Within r2SCAN+rVV10, the (10-1) surface of BaSr5Te6 (space group C2/m) (ending in BaSr5Te6 over BaSr5Te6) is found to have an isotropic part of the surface stress tensor (positive for tension) of 0.6 N/m.
A neutral nickel vacancy in WNiP2 (space group P6_3/mmc, #194) (Ni-rich conditions) was studied in r²SCAN, where its unrelaxed defect formation energy equals 1.17 eV and its total moment difference (final − initial) equals 0.0 μB.
Interstitial palladium diffusion in hexagonal BN (net charge 0) was studied in HSE06, where its migration barrier in the (0 0 1) plane equals 0.04 eV.
A (11-1)-oriented surface of Ba3Se4I2 (space group C2/c, #15) (terminated by I over Ba, from the bulk band edges) was studied in HSE06, where its CBM depth below vacuum equals 2.73 eV.